First-principles data

lithium cerium thorium telluride Li2CeThTe4 (P2/m)
functional: r²SCAN+rVV10
Vzz at the Th nucleus: -2.82 ×10²¹ V/m²
η of the EFG at Th: 0.08
absolute value of the nuclear quadrupole coupling constant of thorium: 212 MHz
highest NQR transition frequency for Th: 63.6 MHz

LiNaGe4O9 (Pca2_1)
functional: r²SCAN
Vzz at the Na nucleus: 1.48 ×10²¹ V/m²
η of the EFG at Na: 0.19
absolute value of the nuclear quadrupole coupling constant of sodium: 3.71 MHz
highest NQR transition frequency for Na: 1.87 MHz
Vzz at the Li nucleus: -0.23 ×10²¹ V/m²
η of the EFG at Li: 0.80